First-principles data

We ran HSE06 on a (100)-oriented surface of tetragonal Cd3SeTe2 in No. 119 (9.0 Å film) and found that its calculated E_g^dir is 2.140 eV.